DFT results

| Compound | Case | Theory | Remark | ¹⁷O quadrupole coupling constant (C_Q) [MHz] |
|---|---|---|---|---|
| amorphous InGaZnO4 with a low mass density of 5.24 g cm⁻³ | O atom (bonded to 1 In, 1 Ga and 1 Zn at 1.85 to 2.03 Å), defect-free, quenched sample 1 | LAK on r2SCAN geometries | such values missed their lab check; a learned potential made the glass | 5.30 |